compound	theory	remark	E$_{act}$ vs. separately adsorbed reactants [eV]
conversion of adsorbed MoCl$_{4}$ and adsorbed aluminum into adsorbed MoCl$_{3}$ and adsorbed AlCl on Mo(321)	RPBE//rev-vdW-DF2	the barrier may be too low, as DFT didn't follow the whole path; a reactant or product has no intact minimum	0.56
the reaction Al(CH3)* + H* → Al* + CH4* on Ru(0001)	optB88-vdW//rev-vdW-DF2	the same calculation in rev-vdW-DF2 missed its lab check	1.78
conversion of adsorbed CCHCHCHCCH$_{2}$CH$_{2}$CO and adsorbed oxygen into adsorbed CCHCHCHCCHCH$_{2}$CO and adsorbed OH on Rh(211)	rev-vdW-DF2	this method missed its lab check	1.24